Calculated properties

At the MS-PBEl level, the (110) surface of Sr3Rh4Zn2 (C2/m) (8.0 Å film) (remark: doubtful: it includes the strain energy of another functional's geometry) shows a surface energy per unit area of 0.98 J/m^2.
According to r²SCAN, Hf3TiV2Si4Ge2 (No. 25) (remark: doubtful: the cell and its end members may not have kept one structure) has a mixing energy relative to Ti2VSi2Ge and Hf2VSi2Ge in the Cmmm structure of 9.003 meV/atom.
At the r²SCAN level, a neutral V vacancy (next to 13 V and 1 Zn) in V8Zn (I4/mmm) (27-atom cell) shows a density of states within about 0.4 eV of the Fermi energy of 1.183 states/eV per atom.
According to MACE-MPA-0 (machine-learned potential), a substitutional Ru impurity at the In site (11-fold site) in Ni2In3 (No. 164) (1 in every 18 substituted) has an energy of substitution of 1.26 eV.
According to r²SCAN, the (001) surface plane of rock-salt zirconium nitride (t_film = 9.1 Å) has a density of states within about 0.2 eV of the Fermi energy of 0.420 states/eV per atom.
At the r²SCAN level, a substitutional Fe impurity at the Bi site in Ti4SnBiN2 (No. 187) (1 in every 4 substituted) (remark: doubtful) shows a total magnetic moment per cell of 1.922 μB.
According to r²SCAN, Sr2PtZn7 (P-4m2) has a density of states within about 0.4 eV of the Fermi energy of 0.444 states/eV per atom.
At the LDA level, Ta substituting for Zr (next to 6 Te) in Zr3Se2Te4 (P-3m1) (1 in 12) shows a density of states within about 0.4 eV of the Fermi energy of 0.354 states/eV per atom.